Q: What does HSE06 ΔSCF on r2SCAN+rVV10 geometries give for a surface Hf atom (bonded to 4 O and 2 F, and to N of the adsorbate; 1.0 Å below the adsorbate-free surface's top heavy atom) beside intact adsorbed HNMe2 on fluorinated monoclinic HfO2(001) surface with 7.6 bridging F atoms per nm² (coverage 0.95 per nm²) (remark: its lab check passed, but had no case like this; one of several forms of this termination; the surface is metastable, as it has a lower form; less sure for a transition metal in a compound)?
A: The core-level Hf 4f7/2 binding-energy shift (relative to the substrate's own line) is -0.02 eV.